Computed values

crystal & symmetry & system & functional & remark & initial-state In 3d binding-energy shift from the perfect crystal (one atom 3.1 Å from the defect's centre) [eV] & initial-state Ga 2p binding-energy shift from the perfect crystal (mean over 2 atoms 3.1 Å from the defect's centre) [eV] & initial-state Ga 2p binding-energy shift from the perfect crystal (mean over 4 atoms 4.4 Å from the defect's centre) [eV] & initial-state In 3d binding-energy shift from the perfect crystal (mean over 2 atoms 4.4 Å from the defect's centre) [eV] \\
\hline
CuAu-I ordered InGaAs2 & P-4m2 & Si on In's site next to interstitial H, In and Ga in alternate (001) planes (the real alloy is mostly random), charge 0 & r2SCAN & such values missed their lab check, which had only other elements; one k-point can split like atoms by about 0.3 eV & -0.03 & 0.02 & 0.07 & 0.07 \\